DFT results

Q: What does rev-vdW-DF2 give for the reaction CH3C* + O* → CH2C* + OH* on Ru(10-11) (remark: not checked against measurements)?
A: The ΔE_rxn (species adsorbed separately) is 0.64 eV.

Task: estimate the RPBE//r²SCAN+rVV10 result for the etch step *MoF3 + *F → MoF4(g) (the Mo is an adatom, and takes F from the terrace) on Mo(110) with 3.6×10¹⁴ F/cm² on its terrace (1.12 nm² surface cell) (remark: not checked against measurements; the open-shell product is less sure).
Answer: energy of reaction with the products at infinite separation 2.55 eV

Q: What does r²SCAN on r²SCAN+rVV10 geometries give for the reaction Si-O + H2 → Si-H + H-O of one molecule with one Si-O bond in amorphous SiO2 (at one 1.65 Å bond picked for a low transition state, with the attacked Si bonded to 4 O, and the leaving O to 2 Si at an angle of 157° to the bond) (remark: the same calculation in r2SCAN+rVV10 missed its lab check on reaction energies; a learned potential made the glass)?
A: The reaction energy relative to the gas-phase molecule and the pristine glass (negative = exothermic) is 0.35 eV.

Task: estimate the RPBE//rev-vdW-DF2 result for PF3* → PF2* + F* on Co(0001) (remark: not checked against measurements).
Answer: ΔE_rxn (species adsorbed separately) 0.24 eV

Task: estimate the RPBE//rev-vdW-DF2 result for the decomposition of SiH3N(CH3)2* to N(CH3)2* + SiH3* on the Si-terminated (10-11) facet of hexagonal-phase MoSi2 (remark: not checked against measurements).
Answer: ΔE_rxn (species adsorbed separately) -0.73 eV

Q: What does r²SCAN+rVV10//rev-vdW-DF2 give for Al(CH3CH(CH2)CH3)(acac)_ads → Al(CH3CH(CH2)CH3)_ads + acac_ads on an Al3Sc(111) slab with a mixed Al/Sc surface layer (acac: acetylacetonate) (remark: this method puts whole depositions too far uphill)?
A: The ΔE_rxn (species adsorbed separately) is 0.11 eV.

Task: estimate the r²SCAN+rVV10//rev-vdW-DF2 result for the step in which adsorbed WBr5 and adsorbed Si react to give adsorbed WBr4 and adsorbed SiBr on W(110) (remark: this method puts whole depositions too far uphill).
Answer: ΔE_rxn (species adsorbed separately) -0.28 eV

Q: What does r²SCAN+rVV10//rev-vdW-DF2 give for the reaction SiH4* → SiH3* + H* on Ni/Si-terminated NiSi(111) precovered with 1.9 acac per nm² (1.54 nm² cell, acac: acetylacetonate) (remark: not checked against measurements)?
A: The ΔE_rxn (species adsorbed separately) is -1.23 eV.

Q: What does r²SCAN+rVV10//rev-vdW-DF2 give for the reaction TaCp(CO)3* → Ta(CO)3* + (Cp)* on Al-terminated Al3Ta(110) (remark: this method puts whole depositions too far uphill)?
A: The ΔE_rxn (species adsorbed separately) is 0.32 eV.

Task: estimate the r²SCAN+rVV10//rev-vdW-DF2 result for the reaction Mo((CH3)3CNH)(NH)* → Mo((CH3)3CNH2)N* on Mo/N-terminated β-Mo2N(001) (remark: this method puts whole depositions too far uphill).
Answer: ΔE_rxn (species adsorbed separately) 0.83 eV

Task: estimate the r²SCAN+rVV10 result for the etch step (*Si)2(*SiH)SiI + HI(g) → (*Si)2SiI2 + *SiH2 (HI breaking the Si-Si dimer bond) on silicon (100) surface in the 2×1 reconstruction with one hydrogen atom at each end of every dimer (1.18 nm² surface cell) (remark: not checked against measurements).
Answer: product energy relative to the separated reactants -0.15 eV

Task: estimate the r²SCAN+rVV10//rev-vdW-DF2 result for dissociation of adsorbed CH3NCH2 into CH2NCH2* and H* on Si-terminated t-WSi2(112) (tetragonal) (remark: not checked against measurements; the surface itself rearranges).
Answer: ΔE_rxn (species adsorbed separately) -0.69 eV